When monoclinic ordered CuGa0.5Al0.5SeS [C2] is calculated with DD-RSH-CAM with spin-orbit coupling, the calculated E_gap is 2.8 eV.